DFT results

crystal; space group; system; functional; work function [eV]
PdNb; C2/m; (100) surface, slab thickness = 18.1 Å; HSE06; 4.19